Calculated properties

DFT (PBEsol) predicts that the (110) surface of MgCd2Te3 in Cmc21 (4.5 Å film) has an E_surf of 0.25 J/m2.

DFT (r2SCAN) predicts that the (11-20) surface of CsKCd2Sb2 in P-3m1 (9.6 Å film) has an E_surf of 0.38 J/m2.

DFT (PBEsol) predicts that the (100) monoclinic HfO2 surface (5.0 Å thick film) has an E_surf of 1.65 J/m2.

PET-MAD-S 1.6 (machine-learned potential) gives the (110) Cs5HF4 surface in I4/m (6.7 Å thick film) an E_surf of 0.25 J/m2.

PET-MAD-S 1.6 (machine-learned potential) gives the (110) Li2CdGe surface in Fm-3m (6.7 Å thick film) an E_surf of 0.67 J/m2.

MS0 gives the (010) Cs2SrZn2Se4 surface in C2/m (4.2 Å thick film) (remark: doubtful: it includes the strain energy of another functional's geometry) an E_surf of 0.35 J/m2.

DFT (PBEsol) predicts that the (10-11) surface of NiSn in P6/mmm (5.2 Å film) has an E_surf of 1.13 J/m2.

PET-OMat-S (machine-learned potential) predicts that the (101) surface of VCo4Al5 in P4/mmm (8.3 Å film) has an E_surf of 2.53 J/m2.

DFT (r2SCAN) predicts that the (0001) Mo3InS3 surface in P63/m (11.1 Å thick film) (remark: doubtful: the cells may differ in a second way, such as a distortion that only some of them made, so their differences needn't come from the stated change) has an E_surf of 1.00 J/m2.

hybrid DFT (HSE06) gives the (11-20) CaNiO3 surface in R-3c (8.0 Å thick film) (remark: doubtful: it includes the strain energy of another functional's geometry) an E_surf of 0.99 J/m2.

DFT (LDA) gives the (110) half-Heusler CaAuBi surface (14.5 Å thick film) (remark: doubtful: it includes the strain energy of another functional's geometry) an E_surf of 0.95 J/m2.

MACE-MPA-0 (machine-learned potential) gives the (100) CdSe surface in Pmmn (4.3 Å thick film) an E_surf of 0.19 J/m2.